Simulation summary

Crystal & Space group & System & Theory & Remark & Result \\
\hline
a-Al$_2$O$_3$ with an OH site density of 7.2 sites/nm² & - & reaction [C2H2N3]* + Mo(CO)6 → [C2H2N3]Mo(CO)5* + CO at a full inhibitor layer of 1,2,4-triazole (bound by triazole + OH* → C2H2N3* + H2O; 2.7 per nm²), 1.11 nm² cell, gas at 10 Pa & transition-state theory on ωB97M-V//r2SCAN+rVV10 & not checked against measurements; an unconfirmed saddle; one patch of a glass that a learned potential made; the slab has a lower form; with estimated vibrations & log10 of the rate constant of the reaction from the adsorbed state in s⁻¹ (250 °C) -3.8 \\
low-density amorphous form of SiO$_2$ & - & one triplet O2 molecule, at one cell's lowest site, centred 3.13 Å from the nearest atom of the undisturbed glass, closest contact O to O 3.13 Å & r2SCAN on r2SCAN+rVV10 geometries & not checked against measurements; the glass is a bond-switching model; the search can miss sites where the gas takes an electron or reacts & solution energy (from the free gas, negative if bound) -0.09 eV \\
amorphous In-Ga oxide (In:Ga = 1:2) & - & In atom (bonded to 6 O; to 5 O without the defect; 4.00 Å from the defect) at interstitial H (charge -1; as a hydroxyl; nearest metals In at 2.6 Å, In at 2.8 Å, Ga at 2.9 Å, Ga at 3.0 Å and Ga at 3.4 Å) & DFT (r2SCAN) & such values missed their lab check, which had only other elements; a learned potential made the glass; metals trap two of the electrons, and in HSE06 such forms are almost never as stable as charge +1 & quadrupole coupling C_Q of ¹¹⁵In -233 MHz; field-gradient asymmetry η 0.56 \\
Cl-atom loss on electron ionization of gaseous Sn(SiCl$_3$)Cl$_3$ (products: Sn(SiCl$_3$)Cl$_2$⁺ + Cl + 2 e⁻) & - & - & B2GP-PLYP-D3(BJ)//ωB97X-D3(BJ) & not checked against measurements & thermochemical threshold energy at 0 K 11.33 eV \\
zinc selenide & F$\bar{4}$3m & (111) coherent twin boundary, a rotation twin, with 10×10²⁰ free holes per cm³ & DFT (r2SCAN) & not checked against measurements & fault energy 10.0 mJ/m² \\
C-substituted InP (F-43m, 3.12% C occupancy on the In site, 6.1×10²⁰ cm⁻³) & - & periodic array of neutral dopants, at the undoped r2SCAN+rVV10 lattice, a competing form, site symmetry -43m & DFT (r2SCAN) & not checked against measurements & energy relative to the preferred form with site symmetry 3m 0.23 eV; mean nearest-neighbor distance of C 2.023 Å; displacement of C from the lattice site 0.00 Å \\
underdense amorphous InGaZnO$_4$ of density 5.24 g/cm³ & - & O atom (bonded to 1 In and 2 Ga; 3.56 Å from the defect) at an O vacancy holding one H (charge -1; as H on metal; the missing O was bonded to 2 Ga and 1 Zn; nearest metals Ga at 1.8 Å, Zn at 2.0 Å, Ga at 2.8 Å, Zn at 3.1 Å and Zn at 3.6 Å) & LAK on r2SCAN geometries & such values missed their lab check; a learned potential made the glass; it may ionize in a larger cell; metals trap two of the electrons, and in HSE06 such forms are almost never as stable as charge +1 & quadrupole coupling C_Q of ¹⁷O 5.32 MHz \\
coincidence interface of Al(111) with N-terminated TiN(111) & - & matched at 13:12 surface cells, rotated by 16.1°, TiN strained by -1.7% and -1.7% & DFT (PBEsol) & the same calculation in r2SCAN missed its lab check; an idealized interface; the clean interface may be only metastable & work of adhesion 4.35 J/m²; work of separation (each face keeping its interfacial atoms) 4.67 J/m² \\
two-dimensional SnTe monolayer with the SnS-type lattice & - & relaxed from a polar start & DFT (r2SCAN) & not checked against measurements & valence band maximum relative to the vacuum above -4.288 eV; conduction band minimum relative to the vacuum above -3.259 eV \\
cyclopentadiene dehydrogenation (CpH* → (Cp)* + H*) on W(110) & - & - & harmonic transition-state theory on rev-vdW-DF2 & this method missed its lab check on barriers & log10 of the forward rate constant in s⁻¹ (200 °C) 11.5; log10 of the forward rate constant in s⁻¹ (300 °C) 11.8; log10 of the forward rate constant in s⁻¹ (400 °C) 12.0; log10 of the backward rate constant in s⁻¹ (300 °C, per site at unit coverages) 5.3; log10 of the reaction probability per collision from the gas (300 °C) 0.0 \\
cleavage of chlorine from surface-bound WOCl$_3$, with WOCl$_2$ and Cl both staying adsorbed, on tetragonal WSi$_2$(112) terminated by silicon & - & - & rev-vdW-DF2 & this method missed its lab check; the surface itself rearranges & activation barrier from the adsorbed reactant 0.05 eV \\
silicon & - & nearest-neighbor F$_{\mathrm{i}}$–F$_{\mathrm{i}}$ pair, charge 0, atom: F with 2 Si at 1.74 to 2.13 Å and 1 F at 2.19 Å, part of the defect & HSE06 ΔSCF on r2SCAN geometries & such values missed their lab check, which had only other elements; one k-point can split like atoms by about 0.3 eV & core-level F 1s binding-energy shift (relative to interstitial F at charge +1) -2.22 eV \\
reactant complex of the gas-phase reaction Hf(CH3O)(MeCp)2(CH3) + cyclo[OSiH2OSiH2] → Hf(OSiH2OSiH2OCH3)(MeCp)2(CH3) & - & singlet; second reactant: a molecular model of a siloxane ring of two Si; surface modeled: silica & ωB97X-D3(BJ) & - & Si-O distance (bond that the reaction forms) 1.78 Å; Si-O Mayer bond order (bond that the reaction forms) 0.67 \\
adsorbed N$_2$H$_4$ on the Si$_{0.5}$Ge$_{0.5}$(100)-2×1 surface with singly Cl-terminated dimers (one Cl per dimer atom) & - & coverage 0.82 per nm², intact & rev-vdW-DF2//r2SCAN+rVV10 & not checked against measurements; one random arrangement of the alloy & adsorption energy (negative if bound) -0.67 eV \\
monoclinic HfO2(010) between TiN(001) electrodes & - & Ti atom (bonded to 6 N at 2.07 to 2.17 Å; bonded to the added N; in the electrode's outer plane) at interstitial N (2.1 Å into the monoclinic HfO2(010) from the electrode's outer plane) in a stack & LAK ΔSCF on r2SCAN geometries & atoms' shifts narrowly missed their lab check; one small model of the interface; the stack has a lower, rebuilt form; includes a wider rearrangement of the stack; atoms move off their sites & core-level Ti 2p3/2 binding energy (from the Fermi level, calibrated to one measured line) 455.26 eV; core-level Ti 2p binding-energy shift (relative to the mean line inside the electrode without the defect) 0.29 eV \\
Ti-doped m-HfO$_2$ (P21/c), 12.5 cat% Ti & - & clamped to the polar phase's (111) plane at 0% biaxial strain, in its own lowest orientation, one quasi-random Hf28Ti4O64 cell & DFT (LDA) & not checked against measurements & shortest edge of the pseudocubic cell 4.977 Å; middle edge of the pseudocubic cell 5.080 Å; longest edge of the pseudocubic cell 5.311 Å \\
initially bare Cu(111), after adsorbing 6.1 Cl per nm² & - & removal of one surface atom as Cu(g), 0.66 nm² cell & RPBE//r2SCAN+rVV10 & not checked against measurements; an upper bound & removal energy (at the easiest site found, with any ligands taken from the surface) 3.23 eV \\
otherwise clean Si(001)-(2×1) with one subsurface C atom directly below the reaction site & - & reaction SiH2* → SiH* + H* (decomposition of an adsorbed fragment; the group's H moves to a surface Si atom that is bonded to its site) bridging neighbouring atoms of two dimers in one row (Si and Si), 2.36 nm² cell & r2SCAN+rVV10 & not checked against measurements; a state with two lone dangling bonds may have a lower, spin-polarized form & reaction energy -0.09 eV \\
gaseous RhCp(PF3) & - & name: (cyclopentadienyl)(trifluorophosphine)rhodium & ωB97M-V//ωB97X-D3(BJ) & a ground state's spin is unsure & ground-state spin multiplicity 1 \\
vacancy-compensated Mg-doped ZrO$_2$ in the antipolar Pbca structure, 3.12% Mg on cation sites, 1.56% V_O on O sites & - & clamped to the polar phase's (111) plane at +1% biaxial strain, in its own lowest orientation, one quasi-random Zr31MgO63 cell & DFT (r2SCAN) & not checked against measurements & energy relative to the polar Pca21 film 0.2 meV per formula unit \\
AlN(0001) with 75% of the surface Al atoms bearing NH$_2$ and 25% bearing NH$_3$ & - & reaction N-H* + MoOF4 → N-MoOF3* + HF, 1.00 nm² cell, gas at 10 Pa & transition-state theory on ωB97M-V//r2SCAN+rVV10 & not checked against measurements; other bonds change too; the polar slab has an unscreened field; with estimated vibrations & Arrhenius activation energy of desorption of the gaseous product (250 °C) 0.59 eV; log10 of the rate constant of desorption of the gaseous product in s⁻¹ (250 °C) 9.6 \\
amorphous 4:2:3 indium-gallium-zinc oxide & - & O atom (bonded to 3 In; 3.40 Å from the defect) at an O vacancy holding two H (charge +2; as one H on metal and a hydroxyl; the missing O was bonded to 4 In; nearest metals In at 2.1 Å, In at 2.3 Å, In at 2.6 Å, In at 2.6 Å and In at 3.3 Å) & DFT (r2SCAN) & not checked against measurements; a learned potential made the glass; without the cell's charged background, about 0.2 eV higher per unit of positive charge; with the core hole its sign may differ & initial-state O 1s binding-energy shift (relative to its element's mean in the defect-free film) -0.38 eV; initial-state O 1s binding-energy shift (relative to the same atom without the defect) 0.15 eV \\
ScNiSn & Pnma & r2SCAN structure, axes b < a < c & r2SCAN with spin–orbit coupling + Boltzmann transport with a constant relaxation time & the same calculation in r2SCAN missed its lab check on Hall coefficients for a constant mean free path; so anisotropic that a polycrystal's value can lie far from the mean & ordinary weak-field Hall coefficient at 295 K (negative if electron-like) (field along a) 7.55 ×10⁻¹⁰ m³/C; ordinary weak-field Hall coefficient at 295 K (negative if electron-like) (field along b) 1.04 ×10⁻¹⁰ m³/C; ordinary weak-field Hall coefficient at 295 K (negative if electron-like) (field along c) 2.29 ×10⁻¹⁰ m³/C; ordinary weak-field Hall coefficient at 295 K (negative if electron-like) (averaged over directions) 3.63 ×10⁻¹⁰ m³/C \\
the gas-phase reaction Al(CH3)3 → Al(CH2)(CH3) + CH4 & - & - & rev-vdW-DF2//PBE0-D3(BJ) & the same calculation in ωB97M-V missed its lab check on main-group barriers & activation enthalpy at 298 K (one step) 285.5 kJ/mol \\
wet-etch step in which aqueous F⁻ with NH$_4$⁺ cleaves the Si-Si bond of SiH(SiH$_3$)$_2$-SiH$_3$ (cluster model of Si) & - & 3 further explicit waters, etchant at 1 mol/L, its parts already together, associative path & ωB97M-V/SMD//B3LYP-D4 & this method missed its lab check & electronic energy of the reactant complex relative to the separated reactants -35.1 kJ/mol; electronic energy of the first transition state relative to the separated reactants (Si-F forms) 9.9 kJ/mol; electronic energy of the first intermediate relative to the separated reactants (adduct) 1.6 kJ/mol; electronic energy of the second transition state relative to the separated reactants (Si-O forms and Si-Si breaks) 67.0 kJ/mol; electronic energy of the second intermediate relative to the separated reactants (with the bond broken and a new group on the center) 53.6 kJ/mol; electronic energy of the third transition state relative to the separated reactants (H transfer) 63.9 kJ/mol \\
t-Hf$_{0.5}$Zr$_{0.5}$O$_2$:La (P42/nmc) with 6.25% La on the cation sublattice and 1.56% charge-compensating V_O on the O sublattice & - & clamped to the polar phase's (001) plane at -3% biaxial strain, in its own lowest orientation, one quasi-random Hf15Zr15La2O63 cell & r2SCAN+rVV10 & not checked against measurements; the tetragonal cell is distorted, and is tetragonal only on average & shortest edge of the pseudocubic cell 4.914 Å; middle edge of the pseudocubic cell 5.123 Å; longest edge of the pseudocubic cell 5.284 Å \\
gallium nitride & - & Cl$_{\mathrm{i}}$ & hybrid DFT (HSE06) & - & distance from the Cl atom to its nearest neighbour, N (charge +1) 1.68 Å; distance from the Cl atom to its nearest neighbour, Ga (charge -1) 2.11 Å \\
single gas-phase pair of neutral Cl and W atoms & - & lowest electronic state found, relative to the separate atoms & scalar-relativistic Hartree-Fock & not checked against measurements; lacks spin-orbit coupling, which matters here & interaction energy (1.6 Å apart) 9.234 eV; interaction energy (1.8 Å apart) 1.730 eV; interaction energy (2 Å apart) -1.545 eV \\
YPdSi & Pmmn & r2SCAN structure, axes a < c < b & DFT (PBEsol) & - & product ρλ of resistivity and mean free path (constant mean free path, along a) 17.6 ×10⁻¹⁶ Ω m²; product ρλ of resistivity and mean free path (constant mean free path, along b) 25.6 ×10⁻¹⁶ Ω m²; product ρλ of resistivity and mean free path (constant mean free path, along c) 43.3 ×10⁻¹⁶ Ω m²; product ρλ of resistivity and mean free path (constant mean free path, from the conductivity's mean over directions) 25.2 ×10⁻¹⁶ Ω m² \\
symmetric Σ11 coincidence site lattice boundary with boundary plane (332) and tilt axis [1$\bar{1}$0] in face-centred cubic rhodium & - & - & RPBE & the same calculation in r2SCAN missed its lab check & grain boundary energy 1.068 J/m² \\
wurtzite-type AlN with indium substituted on 16.7% of the cation sites & - & (0001) film at +2% biaxial strain, one quasi-random Al40In8N48 cell, uniform polarization reversal through the layered hexagonal structure & DFT (PBEsol) & the same calculation in r2SCAN+rVV10 missed its lab check; real films switch at far lower fields & intrinsic coercive field from the path's steepest slope (forward) 29.4 MV/cm; intrinsic coercive field from the path's steepest slope (backward) 29.2 MV/cm \\
wurtzite Al0.83Sc0.17N with La on 2.08% of the cation sites & - & stress-free, one quasi-random Al39Sc8LaN48 cell, single domain & DFT (LDA) & not checked against measurements & elastic constant C11 328 GPa; elastic constant C12 148 GPa; elastic constant C13 130 GPa; elastic constant C33 263 GPa; elastic constant C44 96 GPa \\